First-principles data

C2 Si1 Zr3 in P6₃/mmc, hexagonal; DFT (r2SCAN); atomic volume: 15 A^3/atom
rock-salt scandium monosulfide(100) surface; DFT (r2SCAN); surface energy: 0.6 J/m2
Cu1 Mn6 O13 in P-1, triclinic; r2SCAN+U; ρ_calc: 4.69 g/cm3; decomposition energy (negative if stable): 46 meV per atom
Ag4 Cd7 I1 In4 Li1 Se15(-111) surface in P1, triclinic; DFT (r2SCAN); surface energy: 0.4 J/m2
Cu1 P15 in P2₁, monoclinic; HSEsol; ΔEf: 0.0 eV atom⁻¹
K1 Se4 Tm1 Zr1 in Pnma, orthorhombic; hybrid DFT (HSE06) (remark: 4f levels left out); computed direct band gap: 1.52 eV
AgBiSe₂ (silver bismuth selenide) in Pnma, orthorhombic; r2SCAN+rVV10; ΔEf: -0.3 eV atom⁻¹ [measured: AgBiSe2 (P-3m1): formation enthalpy -94.1 kJ/mol (298 K, EMF)]
Co7 Ir3 in Amm2, orthorhombic; DFT (r2SCAN); total magnetic moment per atom: 1.5 Bohr magnetons per atom
Ru2 Sc1 V1(100) surface in Fm-3m, cubic; DFT (r2SCAN); surface energy: 2.5 J/m2
LiNb8O16 in P-1; r2SCANh; ρ_calc: 5.90 g/cm3; decomposition energy (negative if stable): 51 meV per atom
Hg6 In8 Pb1 Te20 in I-4, tetragonal; r2SCAN+rVV10; atomic volume: 35 A^3/atom
C2 Hf1 Sn1 Th2 in P6₃/mmc, hexagonal; DFT-PBEsol; ρ_calc: 11.11 g/cm3; decomposition energy (negative if stable): 116 meV per atom; total density of states (TDOS) at EF: 0.43 per eV per atom
Ge4 Mo7 Si12 Ta1 in P4/mmm, tetragonal, H in an interstitial position (Hᵢ); DFT (r2SCAN); binding energy for single-H insertion: -1.01 eV; relaxation volume of one H interstitial: 3.3 Å³; change in total cell magnetisation on addition of one hydrogen atom: 0.00 Bohr magnetons
Ga5 Hf1 N7 Zn1(010) surface in Cm, monoclinic; DFT (r2SCAN); surface energy: 1.9 J/m2
Ca2 Hf1 O6 Zr1 in R3, rhombohedral; r2SCAN, of the electrons alone, at long wavelengths; birefringence: 0.035; optical index n: 2.017
Nb3IrB4 in Pmmm; DFT (LDA); bulk modulus K: 308 GPa